First-principles data

We ran GGA-PBEsol on CaMnReO8 (space group Cm, monoclinic) (remark: doubtful: it includes the strain energy of another functional's geometry) and found that its mixing energy relative to CaMn2O8 and CaRe2O8 in the P-3m1 structure is -1.085 meV per atom.